DFT results

| compound | theory | energy change from the start [eV] |
|---|---|---|
| Al2O3: the α-Al2O3(0001) surface with 2 Cl and 2 H added, and 1 O removed, structure a6dda3 | PBEsol | -0.92 |
| Si: the Si(001) surface with 3 O added, structure 39a606 | PBEsol | 0.47 |